## bcc Ta, substitutional Au, 1 in 32
MACE-MPA-0 (machine-learned potential) results
energy of substitution: -0.34 eV

## Ge₃Si₂Sn in P2, Bi at the Si position (site 1 of 3), 1 in 8
PET-OMat-S (machine-learned potential) results
energy of substitution: 0.81 eV

## BaCd11 in I41/amd, In substituting for Cd (site 2 of 3), 1 in 22
vdW-DF-cx results
remark: doubtful: it includes the strain energy of another functional's geometry
energy of substitution: 0.19 eV

## PdSe in P-3m1, Au substituting for Pd, 1 in 18
GGA-PBE results
energy of substitution: 0.87 eV

## AlGa₄Sb₅ in Cm, Si at the Sb position (site 1 of 5), 1 in 15
GGA-PBEsol results
remark: doubtful
energy of substitution: 0.57 eV

## epsilon-InSe, Si at the In position (site 2 of 2), 1 in 16
vdW-DF-C09 results
remark: doubtful: it includes the strain energy of another functional's geometry
energy of substitution: 1.56 eV

## SSb₂Te₂ in P1, Bi at the Sb position (site 4 of 6), 1 in 12
PBE+D3(BJ) results
energy of substitution: -0.21 eV

## B1 HLi, Mn at the Li position, 1 in 27
GGA-PBE results
energy of substitution: 1.67 eV